First-principles data

r²SCAN predicts that trigonal ordered Sr$_{2}$Ca$_{3}$O$_{13}$P$_{3}$ (P$\bar{3}$, no. 147) has a calculated density of 3.62 g/cm3, a ΔE vs. competing phases of 12 meV atom⁻¹ and a crystal binding energy relative to isolated atoms of 5.79 eV per atom.

r²SCAN predicts that ScTi15O32 (I-4m2) has a calculated density of 3.83 g/cm3, a ΔE vs. competing phases of 32 meV atom⁻¹, a crystal binding energy relative to isolated atoms of 6.72 eV per atom and a DOS at E$_{F}$ of 0.27 per eV per atom.

r²SCAN gives TiSiSe (P4/nmm) a calculated density of 5.00 g/cm3, a ΔE vs. competing phases of -1 meV atom⁻¹, a crystal binding energy relative to isolated atoms of 4.89 eV per atom and a DOS at E$_{F}$ of 0.19 per eV per atom.

r²SCAN gives B2 BePd a calculated density of 8.62 g/cm3, a ΔE vs. competing phases of -42 meV atom⁻¹, a crystal binding energy relative to isolated atoms of 4.53 eV per atom and a DOS at E$_{F}$ of 0.46 per eV per atom. In experiments on it, the density is 8.54 g/cm³ (X-ray density).

GGA-PBEsol gives ReB3 (P-6m2) a calculated density of 10.91 g/cm3 and a DOS at E$_{F}$ of 0.16 per eV per atom.

r2SCAN+U gives RbBa23Co7O36(NO4) (Pm) a calculated density of 5.82 g/cm3 and a ΔE vs. competing phases of 15 meV atom⁻¹.

r²SCAN gives hexagonal Al$_{3}$ReTa$_{2}$ (P6$_{3}$/mmc, no. 194) a calculated density of 11.19 g/cm3, a ΔE vs. competing phases of 57 meV atom⁻¹, a crystal binding energy relative to isolated atoms of 6.06 eV per atom and a DOS at E$_{F}$ of 0.32 per eV per atom.

r²SCAN gives monoclinic ordered Sr$_{0.5}$Ca$_{0.5}$YSc$_{2}$Si$_{2}$S$_{2}$ (P2$_{1}$/m, no. 11) a calculated density of 3.68 g/cm3, a ΔE vs. competing phases of 32 meV atom⁻¹, a crystal binding energy relative to isolated atoms of 5.27 eV per atom and a DOS at E$_{F}$ of 0.36 per eV per atom.

r2SCAN+rVV10 gives wolframite-type WZnO$_{4}$ a calculated density of 8.00 g/cm3, a ΔE vs. competing phases of -74 meV atom⁻¹ and a crystal binding energy relative to isolated atoms of 5.76 eV per atom. Experimentally, it has a density of 7.8 g/cm³ (experimental density).

r2SCAN+rVV10 predicts that tetragonal Zr$_{2}$O$_{2}$SeS (P4/nmm, no. 129) has a calculated density of 6.30 g/cm3, a ΔE vs. competing phases of 20 meV atom⁻¹ and a crystal binding energy relative to isolated atoms of 6.65 eV per atom.

r²SCAN predicts that orthorhombic Pt$_{3}$Pd$_{3}$Na$_{2}$GeSi$_{3}$ (Cmmm, no. 65) has a calculated density of 9.12 g/cm3, a ΔE vs. competing phases of -9 meV atom⁻¹, a crystal binding energy relative to isolated atoms of 4.77 eV per atom and a DOS at E$_{F}$ of 0.26 per eV per atom.

r²SCAN gives Nb4MoO13 (Pm) a calculated density of 4.40 g/cm3, a ΔE vs. competing phases of 42 meV atom⁻¹ and a crystal binding energy relative to isolated atoms of 6.47 eV per atom.

r²SCAN predicts that triclinic CuK$_{15}$Si$_{16}$O$_{16}$N$_{16}$ (P1, no. 1) (NM calculation) has a calculated density of 3.04 g/cm3 and a crystal binding energy relative to isolated atoms of 5.16 eV per atom.

r²SCAN predicts that hexagonal InPt (P6$_{3}$/mmc, no. 194) has a calculated density of 12.66 g/cm3, a crystal binding energy relative to isolated atoms of 4.67 eV per atom and a DOS at E$_{F}$ of 0.299 per eV per atom.

r²SCAN gives tetragonal Ni$_{2}$As (P4/nmm, no. 129) a calculated density of 8.61 g/cm3, a ΔE vs. competing phases of 43 meV atom⁻¹, a crystal binding energy relative to isolated atoms of 4.27 eV per atom and a DOS at E$_{F}$ of 0.90 per eV per atom.

r²SCAN gives rhombohedral NbNaN$_{2}$ (R$\bar{3}$m, no. 166) a calculated density of 5.02 g/cm3, a ΔE vs. competing phases of 12 meV atom⁻¹ and a crystal binding energy relative to isolated atoms of 5.26 eV per atom.

r²SCAN predicts that trigonal Be$_{2}$MgN$_{2}$ (P$\bar{3}$m1, no. 164) has a calculated density of 3.09 g/cm3, a ΔE vs. competing phases of -93 meV atom⁻¹ and a crystal binding energy relative to isolated atoms of 4.99 eV per atom.

r²SCAN gives trigonal PbCd$_{4}$Zr$_{5}$B$_{8}$ (P3m1, no. 156) a calculated density of 7.54 g/cm3, a crystal binding energy relative to isolated atoms of 5.43 eV per atom and a DOS at E$_{F}$ of 0.259 per eV per atom.

r²SCAN gives rhombohedral NaScC$_{2}$O$_{6}$ (R$\bar{3}$, no. 148) a calculated density of 2.83 g/cm3, a ΔE vs. competing phases of -97 meV atom⁻¹ and a crystal binding energy relative to isolated atoms of 5.98 eV per atom.

r2SCAN+rVV10 predicts that trigonal Ga$_{4}$Mg$_{2}$O$_{2}$S$_{5}$Cl$_{2}$ (P3m1, no. 156) has a calculated density of 3.36 g/cm3, a ΔE vs. competing phases of 89 meV atom⁻¹ and a crystal binding energy relative to isolated atoms of 4.07 eV per atom.

r2SCAN+rVV10 gives tetragonal GaTi$_{4}$Hf$_{2}$CsSi$_{9}$Te$_{2}$ (P$\bar{4}$m2, no. 115) a calculated density of 6.16 g/cm3 and a DOS at E$_{F}$ of 0.191 per eV per atom.

r2SCAN+rVV10 predicts that rhombohedral AlGa$_{2}$CaAs$_{3}$ (R3m, no. 160) has a calculated density of 4.52 g/cm3, a ΔE vs. competing phases of 7 meV atom⁻¹ and a crystal binding energy relative to isolated atoms of 3.75 eV per atom.

r²SCAN gives monoclinic BiYO$_{4}$ (P2/c, no. 13) a calculated density of 7.61 g/cm3, a ΔE vs. competing phases of -7 meV atom⁻¹ and a crystal binding energy relative to isolated atoms of 5.14 eV per atom.

r2SCAN+rVV10 predicts that tetragonal SnPd$_{2}$Hf$_{2}$Sb (P$\bar{4}$m2, no. 115) has a calculated density of 10.71 g/cm3, a crystal binding energy relative to isolated atoms of 5.46 eV per atom and a DOS at E$_{F}$ of 0.359 per eV per atom.